First-principles data

formula	symmetry	functional	remark	result
Ba2HfS4	I4/mmm, no. 139	r²SCAN + spin-orbit coupling	-	spin splitting ΔEVB 0.00 meV; valence-band linear Rashba/Dresselhaus spin-splitting coefficient 0.00 eV Å; CB spin splitting 0.00 meV; linear spin-splitting coefficient of the conduction band 0.00 eV Å
Ba3GeS5	I4/mcm, no. 140	r²SCAN+rVV10	-	electron effective mass in the ab plane 0.58 m₀; electron effective mass me* along the c direction 0.68 m₀
RbAuH3	I4/mmm, no. 139	DFT (r2SCAN)	-	average volume per atom 16 A^3/atom
SrAu2SiSe4	I222, no. 23	r²SCAN+rVV10	-	average volume per atom 26 A^3/atom
ordered MgW0.5Mo0.5O3	P2_1/c, no. 14	hybrid DFT (HSE06)	-	calculated band gap 1.4 eV
CdPH	Ama2, no. 40	DFT (r2SCAN)	-	Cd 4d electron count per atom (filled states) 10; DOS-weighted average of E − E_VBM over occupied Cd 4d states -8.65 eV; P 3p electron count per atom (filled states) 4.3; DOS-weighted average of E − E_VBM over occupied P 3p states -2.88 eV; H 1s electron count per atom (filled states) 1.0; DOS-weighted average of E − E_VBM over occupied H 1s states -7.26 eV
CsBiSeS	R3m, no. 160	r²SCAN+rVV10 shifted to the HSE06 gap	-	n(E ⊥ c) at 589 nm 3.35; refractive index for 589 nm light polarised parallel to the c-axis 2.95
Mg8RhGe2	C2/m, no. 12	DFT (r2SCAN)	metallic, and in good metals electrons carry most of the heat	K/G 1.93; speed of sound (longitudinal) 5.28 km s⁻¹; transverse speed of sound 2.92 km s⁻¹; Debye sound velocity vD 3.25 km s⁻¹; characteristic Debye temperature Θ 361 K; glass limit of κ_lat 0.86 W/(m K)